Simulation summary

Within LAK on r2SCAN geometries, a Ga atom (bonded to 4 O; 2.77 Å from the defect) at interstitial H (charge +1; as a hydroxyl; nearest metals Ga at 2.4 Å, In at 2.7 Å, Ga at 2.8 Å, Zn at 2.9 Å and In at 3.5 Å) in amorphous InGaZnO4 of low density (5.53 g/cm³) (remark: such values missed their lab check; a learned potential made the glass) is found to have a gallium-71 quadrupolar coupling C_Q of 13.5 MHz.
Within r2SCAN ΔSCF on r2SCAN+rVV10 geometries, a surface C atom (bonded to 3 H, and to C of the adsorbate; 0.2 Å above the adsorbate-free surface's top heavy atom) beside reacted 2,2,6,6-tetramethyl-3,5-heptanedione (enol) (turned into C12H23O2 (with CH3 from the slab, on Si)) on a-SiO2 with CH3 bonded to surface Si at 4.1 groups/nm² (adsorbate coverage of 0.34 per nm²) (remark: its lab check passed, but had no case like this; one small patch, and a learned potential made the glass; other products may be lower) is found to have a BE(C 1s) relative to E_vac of the surface prior to adsorption (single-line experimental calibration) of 289.38 eV.